Calculated properties

Be2Ge3NaP7 in Pmmn by r2SCAN meta-GGA -> volume 19 Å³ per atom
N3O2Zr4 in R-3m by r2SCAN meta-GGA -> bulk modulus 163 GPa
Ta21Se4S3 in Pmm2 by r2SCAN meta-GGA -> share of the equilibrium shape on its main form of face 93 %
PtCu3Be4 in Im-3m, interstitial H by r2SCAN meta-GGA -> binding energy of one added H atom -0.82 eV, volume that one added H atom takes up 3.2 Å³, change of the cell's net moment with one H atom added 0.00 μB
Al2CaMgN6Si2 in Pc by r2SCAN meta-GGA -> energy above competing phases 153 meV/atom, cohesive energy 5.43 eV/atom
Mg2Hf5O12 in P-1, (111) surface, against: GaAs by band alignment (HSE06, as a correction to r²SCAN) -> barrier for electrons from GaAs by HSE06 2.28 eV, barrier for holes from GaAs by HSE06 2.70 eV, limiting barrier from GaAs by HSE06 at the most stable face 2.28 eV
SSc2Se2 in Fddd by r²SCAN+rVV10 -> density 4.07 g/cm³, energy above competing phases 4 meV/atom, cohesive energy 5.43 eV/atom
CLa2Re in P4/mbm by r2SCAN meta-GGA -> formation energy 0.0 eV per atom
Mg4O7Zn3 in C2/m by r2SCAN meta-GGA -> volume 9 Å³ per atom
Ti5Os4 in R-3 by r2SCAN meta-GGA -> bulk modulus 241 GPa
C3MgMo3 in Pm-3m by r2SCAN meta-GGA -> volume 11 Å³ per atom
Ca6HfO32Sc15Th2 in Pm, V(O)^×, at the O-rich extreme by r2SCAN meta-GGA -> formation energy 6.6 eV
B3Ca4LiN6 in Im-3m by r2SCAN meta-GGA -> shear modulus 53 GPa, Young's modulus 132 GPa
HfLa3Mg3O12Ta in Ia-3 by a learned potential, on slabs that it relaxed and DFT didn't -> mean surface energy of the equilibrium shape, from slabs that a learned potential relaxed and DFT didn't 1.64 J/m², share of the equilibrium shape on its main form of face, from slabs that a learned potential relaxed and DFT didn't 41 %, flatness of the equilibrium shape, from slabs that a learned potential relaxed and DFT didn't 1, elongation of the equilibrium shape, from slabs that a learned potential relaxed and DFT didn't 1, sphericity of the equilibrium shape, from slabs that a learned potential relaxed and DFT didn't 0.97
CN3Th4 in Pm-3m by HSEsol -> volume 17 Å³ per atom
KTiO2(OH)·H2O in P1 by HSE06 hybrid DFT -> magnetic moment 0.0 μB per atom